compound & symmetry & case & theory & atomic volume [A^3/atom] \\
\hline
BAlPSb & P-4m2 & - & r²SCAN & 19.4 \\
Sr2BaBN3 & P4/mmm & - & MACE-MPA-0 (machine-learned potential) & 19.2 \\
CH4N2Se & P2_1/c & - & rVV10 & 12.7 \\
SnSTe & Aem2 & - & rev-vdW-DF2 & 27.2 \\
Ti2Pt3 & Cmcm & +0.8% axial strain in the [001] direction & GGA-PBEsol & 15.3 \\
Au4Zn2Al & I4/mmm & - & r²SCAN & 17.1 \\
MgSc2Fe & P4/mmm & - & revTPSS & 18.9 \\
CrGeO3 & Pmma & FM & r2SCAN+rVV10 & 12.3 \\
Ta5Ga3 & I4/mcm & +0.8% biaxial strain in the (110) plane & GGA-PBEsol & 16.6 \\
NaLi2InF6 & R3 & - & r²SCAN & 11.4 \\
In3B2As5 & Imm2 & -1.5% equibiaxial strain in (100) & PET-OMAD-S (machine-learned potential) & 21.0 \\
CdSnAsSb & Cc & -1% axial strain in the [001] direction & r²SCAN & 31.4 \\